Within BEEF-vdW, Si substituting for C in Mo2C (Pbcn) (25% Si) is found to have an electronic density of states near the Fermi level (within about 0.4 eV) of 0.653 states/eV per atom.